formula, space group, theory, result
AlScCO, P63mc, r²SCAN, slope of the VB edge energy vs. temperature at room temperature in a fixed cell 0.09 meV/K; VBM ZPR (fixed lattice) 102 meV; fixed-lattice ΔE_VBM(300 K) 113 meV
chalcopyrite ZnSiP2, I-42d, r²SCAN, conduction band edge slope dE_c/dT at room temperature with fixed lattice parameters -0.17 meV/K; zero-point renormalization of the conduction band minimum at fixed lattice parameters -39 meV; conduction band edge shift at room temperature (fixed lattice) -71 meV
In2S3, Cc, r²SCAN, slope of the VB edge energy vs. temperature at room temperature in a fixed cell 0.49 meV/K; VBM ZPR (fixed lattice) 83 meV; fixed-lattice ΔE_VBM(300 K) 190 meV
CdAs2, I4122, r²SCAN, conduction band edge slope dE_c/dT at room temperature with fixed lattice parameters -0.09 meV/K; zero-point renormalization of the conduction band minimum at fixed lattice parameters -9 meV; conduction band edge shift at room temperature (fixed lattice) -33 meV
BaSi6ON8, Imm2, r²SCAN, conduction band edge slope dE_c/dT at room temperature with fixed lattice parameters -0.33 meV/K; zero-point renormalization of the conduction band minimum at fixed lattice parameters -206 meV; conduction band edge shift at room temperature (fixed lattice) -268 meV
monoclinic Cu2SiS3, Cc, r²SCAN, conduction band edge slope dE_c/dT at room temperature with fixed lattice parameters -0.39 meV/K; zero-point renormalization of the conduction band minimum at fixed lattice parameters -85 meV; conduction band edge shift at room temperature (fixed lattice) -157 meV
InCd2AgS4, I-42m, r²SCAN, slope of the VB edge energy vs. temperature at room temperature in a fixed cell 0.08 meV/K; VBM ZPR (fixed lattice) 42 meV; fixed-lattice ΔE_VBM(300 K) 51 meV
WSeS, P-3m1, r²SCAN, slope of the VB edge energy vs. temperature at room temperature in a fixed cell 0.00 meV/K; VBM ZPR (fixed lattice) 2 meV; fixed-lattice ΔE_VBM(300 K) 1 meV
B4C, Cm, r²SCAN, conduction band edge slope dE_c/dT at room temperature with fixed lattice parameters -0.12 meV/K; zero-point renormalization of the conduction band minimum at fixed lattice parameters -114 meV; conduction band edge shift at room temperature (fixed lattice) -128 meV
CdIn2Se4, I-42m, r²SCAN, conduction band edge slope dE_c/dT at room temperature with fixed lattice parameters -0.24 meV/K; zero-point renormalization of the conduction band minimum at fixed lattice parameters -27 meV; conduction band edge shift at room temperature (fixed lattice) -84 meV
GaAlN2, Pmc21, r²SCAN, slope of the VB edge energy vs. temperature at room temperature in a fixed cell 0.17 meV/K; VBM ZPR (fixed lattice) 156 meV; fixed-lattice ΔE_VBM(300 K) 182 meV
GeO, Pca21, r²SCAN, slope of the VB edge energy vs. temperature at room temperature in a fixed cell 0.13 meV/K; VBM ZPR (fixed lattice) 94 meV; fixed-lattice ΔE_VBM(300 K) 119 meV
zinc-blende GaSb, F-43m, r²SCAN, slope of the VB edge energy vs. temperature at room temperature in a fixed cell 0.12 meV/K; VBM ZPR (fixed lattice) 13 meV; fixed-lattice ΔE_VBM(300 K) 42 meV
Al7YN8, Cm, r²SCAN, conduction band edge slope dE_c/dT at room temperature with fixed lattice parameters -0.25 meV/K; zero-point renormalization of the conduction band minimum at fixed lattice parameters -156 meV; conduction band edge shift at room temperature (fixed lattice) -193 meV
AuCsSe3, C2/c, r²SCAN, slope of the VB edge energy vs. temperature at room temperature in a fixed cell 0.25 meV/K; VBM ZPR (fixed lattice) 29 meV; fixed-lattice ΔE_VBM(300 K) 90 meV
Sr3B2O6, R-3c, r²SCAN, slope of the VB edge energy vs. temperature at room temperature in a fixed cell 0.70 meV/K; VBM ZPR (fixed lattice) 376 meV; fixed-lattice ΔE_VBM(300 K) 503 meV
ZnSr2SbN, P21/m, r²SCAN, slope of the VB edge energy vs. temperature at room temperature in a fixed cell -0.01 meV/K; VBM ZPR (fixed lattice) 24 meV; fixed-lattice ΔE_VBM(300 K) 21 meV
RbNbTe2, P-6m2, r²SCAN, conduction band edge slope dE_c/dT at room temperature with fixed lattice parameters -0.27 meV/K; zero-point renormalization of the conduction band minimum at fixed lattice parameters -30 meV; conduction band edge shift at room temperature (fixed lattice) -91 meV
forsterite (Mg2SiO4), Pnma, r²SCAN, slope of the VB edge energy vs. temperature at room temperature in a fixed cell 0.36 meV/K; VBM ZPR (fixed lattice) 392 meV; fixed-lattice ΔE_VBM(300 K) 439 meV
Ag2GeS3, Cmc21, r²SCAN, conduction band edge slope dE_c/dT at room temperature with fixed lattice parameters -0.14 meV/K; zero-point renormalization of the conduction band minimum at fixed lattice parameters -44 meV; conduction band edge shift at room temperature (fixed lattice) -66 meV
Ga2MgSiN4, I-42m, r²SCAN, slope of the VB edge energy vs. temperature at room temperature in a fixed cell 0.21 meV/K; VBM ZPR (fixed lattice) 167 meV; fixed-lattice ΔE_VBM(300 K) 199 meV
ZrS3, P21/m, r²SCAN, slope of the VB edge energy vs. temperature at room temperature in a fixed cell 0.27 meV/K; VBM ZPR (fixed lattice) 62 meV; fixed-lattice ΔE_VBM(300 K) 110 meV
ordered Hf0.25Zr0.75O2, I-42m, r²SCAN, conduction band edge slope dE_c/dT at room temperature with fixed lattice parameters -0.06 meV/K; zero-point renormalization of the conduction band minimum at fixed lattice parameters -174 meV; conduction band edge shift at room temperature (fixed lattice) -174 meV
SbSiTe3, R-3, r²SCAN, slope of the VB edge energy vs. temperature at room temperature in a fixed cell -0.02 meV/K; VBM ZPR (fixed lattice) 13 meV; fixed-lattice ΔE_VBM(300 K) 9 meV
SnBeCu2Te4, I-4, r²SCAN, slope of the VB edge energy vs. temperature at room temperature in a fixed cell -0.01 meV/K; VBM ZPR (fixed lattice) 5 meV; fixed-lattice ΔE_VBM(300 K) 1 meV
sulvanite-type TaCu3Te4, -, r²SCAN, slope of the VB edge energy vs. temperature at room temperature in a fixed cell 0.09 meV/K; VBM ZPR (fixed lattice) 8 meV; fixed-lattice ΔE_VBM(300 K) 29 meV
CdSiSb2, I-42d, r²SCAN, conduction band edge slope dE_c/dT at room temperature with fixed lattice parameters -0.12 meV/K; zero-point renormalization of the conduction band minimum at fixed lattice parameters -12 meV; conduction band edge shift at room temperature (fixed lattice) -40 meV
MgB2F8, C2/m, r²SCAN, slope of the VB edge energy vs. temperature at room temperature in a fixed cell 0.82 meV/K; VBM ZPR (fixed lattice) 875 meV; fixed-lattice ΔE_VBM(300 K) 1035 meV
PtZnLa2O6, P21/c, r²SCAN, conduction band edge slope dE_c/dT at room temperature with fixed lattice parameters -0.37 meV/K; zero-point renormalization of the conduction band minimum at fixed lattice parameters -197 meV; conduction band edge shift at room temperature (fixed lattice) -256 meV
AuBaSeF, Cmme, r²SCAN, conduction band edge slope dE_c/dT at room temperature with fixed lattice parameters -0.30 meV/K; zero-point renormalization of the conduction band minimum at fixed lattice parameters -60 meV; conduction band edge shift at room temperature (fixed lattice) -129 meV
hexagonal ZnTe, P63mc, r²SCAN, slope of the VB edge energy vs. temperature at room temperature in a fixed cell 0.13 meV/K; VBM ZPR (fixed lattice) 19 meV; fixed-lattice ΔE_VBM(300 K) 50 meV
Mg6SeS5, C2/m, r²SCAN, conduction band edge slope dE_c/dT at room temperature with fixed lattice parameters -0.07 meV/K; zero-point renormalization of the conduction band minimum at fixed lattice parameters -59 meV; conduction band edge shift at room temperature (fixed lattice) -66 meV